{"compound": "NbBi₂LiSe₆", "space_group": "C2/m, no. 12", "method": "GGA-PBEsol", "average of the 7 shortest interatomic distances from the Li site [angstrom]": 2.957}